First-principles data

| Crystal | Symmetry | Case | Method | Binding energy of a single interstitial C atom [eV] | ΔV on adding one C atom [Å^3] | net cell magnetic moment change ΔM for one added C atom [μ_B] |
|---|---|---|---|---|---|---|
| CaPd6Sn | P4/mmm | interstitial C | r²SCAN | 0.20 | 4.9 | 0.00 |
| MnP-type NiGe | - | carbon in an interstitial position | r²SCAN | -3.16 | 11.0 | 0.00 |
| ordered Ni2Ge0.5Si0.5 | No. 189 | carbon in an interstitial position | r²SCAN | -2.43 | 9.4 | 0.00 |
| γ-Ni31Si12 | - | carbon in an interstitial position | r²SCAN | -1.67 | 7.9 | 0.00 |